{"compound": "TaPt2Ag", "space_group": "P4/mmm, No. 123", "method": "DFT-PBEsol", "basal-plane ρλ [10⁻¹⁶ Ω m²]": 11.38, "bulk resistivity × MFP, c direction [10⁻¹⁶ Ω m²]": 11.65}
{"compound": "Ni2CuGa", "space_group": "I-4m2", "method": "DFT-r2SCAN", "basal-plane ρλ [10⁻¹⁶ Ω m²]": 10.76, "bulk resistivity × MFP, c direction [10⁻¹⁶ Ω m²]": 5.977}
{"compound": "InPtPd2", "space_group": "P4/mmm, No. 123", "method": "DFT-r2SCAN", "basal-plane ρλ [10⁻¹⁶ Ω m²]": 11.40, "bulk resistivity × MFP, c direction [10⁻¹⁶ Ω m²]": 8.683}
{"compound": "Pt2Au", "space_group": "P-3m1, No. 164", "method": "AM05", "basal-plane ρλ [10⁻¹⁶ Ω m²]": 4.954, "bulk resistivity × MFP, c direction [10⁻¹⁶ Ω m²]": 8.064}
{"compound": "Ca3Ag", "space_group": "P-6m2, No. 187", "method": "DFT-PBEsol", "basal-plane ρλ [10⁻¹⁶ Ω m²]": 21.43, "bulk resistivity × MFP, c direction [10⁻¹⁶ Ω m²]": 15.36, "Poisson's ratio (Voigt–Reuss–Hill average)": 0.330, "polycrystalline longitudinal sound velocity [km/s]": 3.432, "polycrystalline transverse sound velocity [km/s]": 1.728, "ΘD (elastic) [K]": 177.5}
{"compound": "LaSc2InN", "space_group": "P4/mmm, No. 123", "method": "DFT-PBEsol", "basal-plane ρλ [10⁻¹⁶ Ω m²]": 21.60, "bulk resistivity × MFP, c direction [10⁻¹⁶ Ω m²]": 20.21, "Poisson's ratio (Voigt–Reuss–Hill average)": 0.242, "polycrystalline longitudinal sound velocity [km/s]": 5.414, "polycrystalline transverse sound velocity [km/s]": 3.157, "ΘD (elastic) [K]": 381.0}
{"compound": "In", "space_group": "I4/mmm, No. 139", "method": "r2SCAN+SOC", "basal-plane ρλ [10⁻¹⁶ Ω m²]": 7.668, "bulk resistivity × MFP, c direction [10⁻¹⁶ Ω m²]": 7.332}
{"compound": "VNiGa", "space_group": "I4mm, No. 107", "method": "r2SCAN+rVV10", "basal-plane ρλ [10⁻¹⁶ Ω m²]": 10.87, "bulk resistivity × MFP, c direction [10⁻¹⁶ Ω m²]": 14.76}
{"compound": "YCuSn", "space_group": "P4/nmm, No. 129", "method": "DFT-PBEsol", "basal-plane ρλ [10⁻¹⁶ Ω m²]": 22.70, "bulk resistivity × MFP, c direction [10⁻¹⁶ Ω m²]": 34.54, "Poisson's ratio (Voigt–Reuss–Hill average)": 0.290, "polycrystalline longitudinal sound velocity [km/s]": 4.407, "polycrystalline transverse sound velocity [km/s]": 2.397, "ΘD (elastic) [K]": 287.2}
{"compound": "PdZn3", "space_group": "I4/mmm, No. 139", "method": "DFT-r2SCAN", "basal-plane ρλ [10⁻¹⁶ Ω m²]": 9.348, "bulk resistivity × MFP, c direction [10⁻¹⁶ Ω m²]": 17.70}
{"compound": "ZnCu", "space_group": "P-6m2, No. 187", "method": "DFT-r2SCAN", "basal-plane ρλ [10⁻¹⁶ Ω m²]": 7.279, "bulk resistivity × MFP, c direction [10⁻¹⁶ Ω m²]": 7.710}
{"compound": "BaAuIn", "space_group": "P-6m2, No. 187", "system": "in the BaPdIn lattice", "method": "DFT-PBEsol", "basal-plane ρλ [10⁻¹⁶ Ω m²]": 16.75, "bulk resistivity × MFP, c direction [10⁻¹⁶ Ω m²]": 12.63}
{"compound": "LaZr3", "space_group": "P4/mmm, No. 123", "method": "DFT-PBEsol", "basal-plane ρλ [10⁻¹⁶ Ω m²]": 7.159, "bulk resistivity × MFP, c direction [10⁻¹⁶ Ω m²]": 10.81, "Poisson's ratio (Voigt–Reuss–Hill average)": 0.292, "polycrystalline longitudinal sound velocity [km/s]": 3.930, "polycrystalline transverse sound velocity [km/s]": 2.130, "ΘD (elastic) [K]": 243.6}
{"compound": "ZrNiSb", "space_group": "P6_3mc, No. 186", "method": "DFT-PBEsol", "basal-plane ρλ [10⁻¹⁶ Ω m²]": 64.37, "bulk resistivity × MFP, c direction [10⁻¹⁶ Ω m²]": 10.83, "Poisson's ratio (Voigt–Reuss–Hill average)": 0.276, "polycrystalline longitudinal sound velocity [km/s]": 5.008, "polycrystalline transverse sound velocity [km/s]": 2.784, "ΘD (elastic) [K]": 353.8}
{"compound": "NiAs-type AuSn", "method": "DFT-PBEsol", "basal-plane ρλ [10⁻¹⁶ Ω m²]": 10.50, "bulk resistivity × MFP, c direction [10⁻¹⁶ Ω m²]": 12.16}
{"compound": "Ru2Ga2Ge", "space_group": "P-3m1", "method": "DFT-PBEsol", "basal-plane ρλ [10⁻¹⁶ Ω m²]": 10.33, "bulk resistivity × MFP, c direction [10⁻¹⁶ Ω m²]": 13.04, "Poisson's ratio (Voigt–Reuss–Hill average)": 0.353, "polycrystalline longitudinal sound velocity [km/s]": 5.260, "polycrystalline transverse sound velocity [km/s]": 2.510, "ΘD (elastic) [K]": 338.2}